First-principles data

1. tetragonal CsCuF4 (No. 140): r2SCAN+U E_form -2.08 eV atom⁻¹
2. triclinic NbPTe3Se (No. 1): r2SCAN+rVV10 E_form -0.39 eV atom⁻¹
3. tetragonal Pt4Si (No. 129): r2SCAN meta-GGA E_form -0.48 eV atom⁻¹
4. triclinic SbCN2S2F6 (No. 2): r2SCAN+rVV10 E_form -1.38 eV atom⁻¹
5. Mn4BeAlB4 (Pmmm): r2SCAN meta-GGA E_form -0.36 eV atom⁻¹
6. orthorhombic CuMgFeO3 (No. 61): r2SCAN+U E_form -1.85 eV atom⁻¹
7. triclinic BiTe2 (No. 2), nonmagnetic calculation: r2SCAN+rVV10 E_form -0.19 eV atom⁻¹
8. orthorhombic MnMoO4 (No. 62): HSE06 hybrid DFT E_form -2.02 eV atom⁻¹; vs measured: MnMoO4 (C2/m): formation enthalpy -284.8 kcal/mol (298 K, solution calorimetry)
9. tetragonal Mg3Ag2 (No. 139), nonmagnetic calculation: r2SCAN meta-GGA E_form -0.17 eV atom⁻¹
10. triclinic Sr6(O2)7 (No. 2): r2SCAN meta-GGA E_form -1.83 eV atom⁻¹
11. Au2RuSe3 (P21): r2SCAN+rVV10 E_form -0.10 eV atom⁻¹
12. BaGeO2(SO4) (P-1): r2SCAN+rVV10 E_form -2.23 eV atom⁻¹